According to r2SCAN ΔSCF on r2SCAN+rVV10 geometries, a surface Ta atom (bonded to 5 N, and to F of the adsorbate; 0.5 Å below the adsorbate-free surface's top heavy atom; one of 2 alike) beside reacted NF3 (split into N (on Ta) and 3 × F (on Ta)) on adsorbate-free cubic-phase TaN(100) with structural distortion (adsorbed at an areal density of 0.65/nm²) (remark: its lab check passed, but had no case like this; the thin slab distorts; the surface is metastable, as it has a lower form; the slab is probably too thin, so it may be 0.4 eV off; other products may be lower) has a ΔEB(Ta 4f7/2) relative to the substrate line of 0.32 eV, a ΔBE_initial(Ta 4f7/2) vs. substrate peak of 0.20 eV and a final-state relaxation term in BE(Ta 4f7/2) − BE(substrate Ta 4f7/2) of 0.12 eV.
At the r2SCAN with HSE06 band edges level, a Ce atom occupying an Al lattice site in wurtzite aluminum nitride (P6₃mc) (remark: not checked against measurements) shows a highest stable charge state of 1 e and a minimum stable charge state of -1 e.
At the r2SCAN meta-GGA level, an O atom (bonded to 1 In and 3 Zn; 3.44 Å from the defect) at interstitial H (charge +1; as a hydroxyl; nearest metals Zn at 2.2 Å, Zn at 2.4 Å, In at 2.5 Å, Ga at 2.7 Å and Ga at 2.8 Å) in amorphous InGaZnO₄ (remark: such values missed their lab check; a learned potential made the glass) shows a C_Q(¹⁷O) of 2.51 MHz and a quadrupolar asymmetry of 0.84.
According to optB88-vdW//rev-vdW-DF2, SiHOC(CH₃)(CHC(CH₃)(O))* → SiOC(CH₃)(CHC(CH₃)(O))* + H* on Cu(111) (remark: the same calculation in rev-vdW-DF2 missed its lab check) has an Ea from the adsorbed reactant of 0.67 eV.